With hybrid DFT (HSE06), we obtain for interstitial F in theta-Al2O3 (C2/m) (in the lowest form on its migration path) (remark: not checked against measurements) a relaxation volume in charge state -1 with the Fermi level at the valence band maximum of 9.8 Å^3 and a relaxation volume at charge -1, Fermi level at the bottom of the conduction band of 2.5 Å^3.

With r²SCAN+rVV10, we obtain for the band of the symmetric C-O stretch of O bonded to C and Hf (mixed with the C-C stretch of C bonded to C and two O; skeletal bend at C bonded to C and two O; one mode per cell) at the reacting site after the step OH* + CF3COOH → O2CCF3* + H2O on hydroxylated monoclinic HfO$_2$($\bar{1}$11) with terminal and bridging OH densities of 2.3 and 2.3 nm⁻² respectively (cell area 1.3 nm²) (remark: not checked against measurements; the product may have lower forms) an integrated IR absorption intensity per cell, polarised along the surface normal of 37 km/mol.

Calculations on Br_Al in RuAl(110) (Al/Ru-terminated, site depth 2.1 Å) with r²SCAN+rVV10 on rescaled rev-vdW-DF2 geometries (remark: the same calculation in rev-vdW-DF2 missed its lab check on pure metals; the slab may have a lower magnetic state) yield a substitution energy ΔE$_{sub}$ (Br source: HBr gas minus 0.5 H$_2$, Al sink: solid Al) of 4.78 eV and a ΔE$_{seg}$ (this site minus the equivalent site at 4.2 Å depth) of 0.06 eV.

Calculations on the H2O/2OH defect from one additional water molecule in amorphous In-Ga-Zn-O (cation composition 5:1:6) with HSE06 (relaxed in HSE06) (remark: a learned potential made the glass; not checked against measurements, and a related check on crystals missed) yield a standard deviation over sites beside voids of the energy as two hydroxyls less that as the whole molecule of 0.38 eV.

With PBEsol on rescaled r²SCAN geometries, we obtain for a free-standing (0001) slab, 0.21 nm thick, of Ru (P6$_3$/mmc) (thickness of 1 atomic plane) a maximum atomic magnetic moment of 1.39 μ_B and a sum of local magnetic moments per 1-atom cell of 1.39 μ_B.

With HSE06+rVV10 on r²SCAN+rVV10 geometries, we obtain for one Na atom on a suspended 1H-MoS$_2$ monolayer having a single upper-face S vacancy, with 2% biaxial tensile strain (remark: not checked against measurements) a ΔE‡ for downward passage through the sheet, relative to the landing site on the upper face of 5.84 eV and a through-sheet diffusion barrier from below, starting at the landing site of 5.65 eV.

Calculations on HCl adsorbate on the clean (110) face of rutile-structured SnO$_2$ (coverage 0.78 per nm², reacted: split into Cl (on Sn) and H (on O), 1 Cl-H bond opened) with r²SCAN+rVV10 (remark: not checked against measurements; depends on the slab's thickness) yield a reactive adsorption energy from the gas (negative if exothermic) of -2.47 eV.

With HSE06+rVV10 on r²SCAN+rVV10 geometries, we obtain for one Al atom on substrate-free monolayer 1H-WSe$_2$ with a W-centred vacancy including three of its first-shell Se atoms (cut from the top face) (remark: not checked against measurements; leaving the opening costs more) a barrier to cross the sheet from its most stable binding site of 1.73 eV.